Simulation summary

Calculations on V2Pt2Se5Te3 in P3m1, trigonal with rev-vdW-DF2 yield a density of states within about 0.4 eV of the Fermi energy of 0.610 states/eV per atom, a near-E_F spin polarization of 64.89 % and a maximum site-projected spin moment of 1.577 μB. With BEEF-vdW, we obtain for Pt7Ni in Fm-3m (no spin) a density of states within about 0.4 eV of the Fermi energy of 1.667 states/eV per atom.